Calculated properties

[PET-OMat-S (machine-learned potential)] AlScBN3 (P3m1): mean atomic volume = 10.4 Å^3/atom
[DFT-PBE] Ti3ZrN4 (C2/m), +0.75% uniaxial strain parallel to [001]: mean atomic volume = 10.3 Å^3/atom
[DFT-PBEsol] NiCo2Fe (P4/mmm): mean atomic volume = 10.6 Å^3/atom
[DFT-PBE] Sn5Bi (R-3m): mean atomic volume = 31.8 Å^3/atom